The (103) surface of Y2NiZn (P21/m) was studied in the study of adsorption in HSE06 (starting from r2SCAN's structures), where its adsorption energy E_ads of CH3 calculated with the HSE06 hybrid functional equals -0.03 eV.